DFT results

formula & system & functional & remark & result \\
\hline
gaseous CH2FCF2⁺ & singlet, cation of: 1,1,2-trifluoroethyl radical & ωB97X-D3(BJ) & - & lowest net atomic charge on F from Hirshfeld population analysis -0.03 e; max. Hirshfeld charge on one F atom 0.13 e; stockholder (Hirshfeld) charge on the C atom that carries no H 0.42 e; Hirshfeld group charge of CH$_{2}$ 0.35 e \\
gaseous C4F10⁺ & doublet, cation of: decafluorobutane & ωB97X-D3(BJ) & - & lowest net atomic charge on F from Hirshfeld population analysis -0.03 e; max. Hirshfeld charge on one F atom 0.05 e; lowest net atomic charge on C from Hirshfeld population analysis 0.23 e; max. Hirshfeld charge on one C atom 0.26 e; minimum stockholder (Hirshfeld) spin population at an individual F atom 0.00; maximum Hirshfeld spin population on a single F atom 0.09 \\
gaseous n-C3F7I⁺ & doublet, cation of: heptafluoro-1-iodopropane & ωB97X-D3(BJ) & - & lowest net atomic charge on F from Hirshfeld population analysis -0.04 e; max. Hirshfeld charge on one F atom 0.02 e; lowest net atomic charge on C from Hirshfeld population analysis 0.10 e; max. Hirshfeld charge on one C atom 0.21 e; Hirshfeld atomic charge of I 0.65 e; minimum stockholder (Hirshfeld) spin population at an individual F atom 0.00 \\
gaseous C2F5I⁻ & doublet, anion of: pentafluoroiodoethane & ωB97X-D3(BJ) & - & lowest net atomic charge on F from Hirshfeld population analysis -0.12 e; max. Hirshfeld charge on one F atom -0.09 e; lowest net atomic charge on C from Hirshfeld population analysis -0.02 e; max. Hirshfeld charge on one C atom 0.15 e; Hirshfeld atomic charge of I -0.60 e; minimum stockholder (Hirshfeld) spin population at an individual F atom 0.00 \\
gaseous CH2FCHF2 & name: 1,1,2-trifluoroethane & ωB97X-D3(BJ) & - & lowest net atomic charge on F from Hirshfeld population analysis -0.11 e; max. Hirshfeld charge on one F atom -0.10 e; Hirshfeld group charge of CH$_{2}$ 0.13 e; Hirshfeld group charge of CH 0.17 e \\
gaseous C2F5COF⁻ & doublet, anion of: pentafluoropropionyl fluoride & ωB97X-D3(BJ) & - & lowest net atomic charge on F from Hirshfeld population analysis -0.21 e; max. Hirshfeld charge on one F atom -0.08 e; lowest net atomic charge on C from Hirshfeld population analysis -0.09 e; max. Hirshfeld charge on one C atom 0.17 e; Hirshfeld atomic charge of O -0.41 e; minimum stockholder (Hirshfeld) spin population at an individual F atom 0.00 \\
gaseous CF3CH=CHCF3⁺ & doublet, cation of: (E)-1,1,1,4,4,4-hexafluoro-2-butene & ωB97X-D3(BJ) & - & lowest net atomic charge on F from Hirshfeld population analysis -0.02 e; max. Hirshfeld charge on one F atom -0.01 e; Hirshfeld charge on each C atom that bears no H 0.26 e; partial charge per CH group (Hirshfeld) 0.29 e; minimum stockholder (Hirshfeld) spin population at an individual F atom 0.00; maximum Hirshfeld spin population on a single F atom 0.05 \\
gaseous C7F8 & name: octafluorotoluene & ωB97X-D3(BJ) & - & lowest net atomic charge on F from Hirshfeld population analysis -0.09 e; max. Hirshfeld charge on one F atom -0.05 e; lowest net atomic charge on C from Hirshfeld population analysis -0.07 e; max. Hirshfeld charge on one C atom 0.24 e \\
gaseous CHF=CF⁺ & singlet, cation of: 1,2-difluorovinyl radical & ωB97X-D3(BJ) & a ground state's spin is unsure & lowest net atomic charge on F from Hirshfeld population analysis 0.06 e; max. Hirshfeld charge on one F atom 0.20 e; stockholder (Hirshfeld) charge on the C atom that carries no H 0.40 e; Hirshfeld group charge of CH 0.34 e \\
gaseous CF3CH2⁺ & singlet, rearranged, cation of: 2,2,2-trifluoroethyl radical & ωB97X-D3(BJ) & - & lowest net atomic charge on F from Hirshfeld population analysis -0.03 e; max. Hirshfeld charge on one F atom 0.13 e \\
gaseous C2F3I⁻ & doublet, anion of: trifluoroiodoethylene & ωB97X-D3(BJ) & - & lowest net atomic charge on F from Hirshfeld population analysis -0.12 e; max. Hirshfeld charge on one F atom -0.10 e; lowest net atomic charge on C from Hirshfeld population analysis -0.16 e; max. Hirshfeld charge on one C atom 0.01 e; Hirshfeld atomic charge of I -0.51 e; minimum stockholder (Hirshfeld) spin population at an individual F atom -0.01 \\
gaseous 2-C4F8⁺ & doublet, cation of: (E)-octafluoro-2-butene & ωB97X-D3(BJ) & - & lowest net atomic charge on F from Hirshfeld population analysis -0.02 e; max. Hirshfeld charge on one F atom 0.11 e; lowest net atomic charge on C from Hirshfeld population analysis 0.19 e; max. Hirshfeld charge on one C atom 0.25 e; minimum stockholder (Hirshfeld) spin population at an individual F atom 0.00; maximum Hirshfeld spin population on a single F atom 0.13 \\
gaseous c-C4F7 & name: heptafluorocyclobutyl radical & ωB97X-D3(BJ) & - & lowest net atomic charge on F from Hirshfeld population analysis -0.07 e; max. Hirshfeld charge on one F atom -0.01 e; lowest net atomic charge on C from Hirshfeld population analysis 0.06 e; max. Hirshfeld charge on one C atom 0.12 e; minimum stockholder (Hirshfeld) spin population at an individual F atom 0.01; maximum Hirshfeld spin population on a single F atom 0.13 \\
gaseous c-C3F6O⁺ & doublet, rearranged, cation of: hexafluoropropylene oxide & ωB97X-D3(BJ) & - & lowest net atomic charge on F from Hirshfeld population analysis -0.05 e; max. Hirshfeld charge on one F atom 0.10 e; lowest net atomic charge on C from Hirshfeld population analysis 0.17 e; max. Hirshfeld charge on one C atom 0.47 e; Hirshfeld atomic charge of O -0.02 e; minimum stockholder (Hirshfeld) spin population at an individual F atom 0.00 \\
gaseous CF3CH2OH⁻ & doublet, in loosely held pieces, anion of: 2,2,2-trifluoroethanol & ωB97X-D3(BJ) & the ion is at best metastable & lowest net atomic charge on F from Hirshfeld population analysis -0.54 e; max. Hirshfeld charge on one F atom -0.10 e; minimum stockholder (Hirshfeld) spin population at an individual F atom 0.00; maximum Hirshfeld spin population on a single F atom 0.10 \\
gaseous c-C4F8⁺ & doublet, cation of: octafluorocyclobutane & ωB97X-D3(BJ) & - & lowest net atomic charge on F from Hirshfeld population analysis -0.01 e; max. Hirshfeld charge on one F atom 0.06 e; lowest net atomic charge on C from Hirshfeld population analysis 0.14 e; max. Hirshfeld charge on one C atom 0.24 e; minimum stockholder (Hirshfeld) spin population at an individual F atom 0.01; maximum Hirshfeld spin population on a single F atom 0.09 \\
gaseous C2F3Cl⁻ & doublet, anion of: chlorotrifluoroethylene & ωB97X-D3(BJ) & - & lowest net atomic charge on F from Hirshfeld population analysis -0.12 e; max. Hirshfeld charge on one F atom -0.10 e; lowest net atomic charge on C from Hirshfeld population analysis -0.13 e; max. Hirshfeld charge on one C atom 0.01 e; Hirshfeld atomic charge of Cl -0.55 e; minimum stockholder (Hirshfeld) spin population at an individual F atom 0.00 \\